Computed values

r²SCAN+rVV10, from the optical spectrum predicts that rhombohedral BaBiPo8 (space group R-3m, no. 166) has an intraband plasma frequency of 2.72 eV.

r²SCAN, from the optical spectrum predicts that rhombohedral Na2Ag2Sn (space group R-3m, no. 166) has an intraband plasma frequency of 5.29 eV.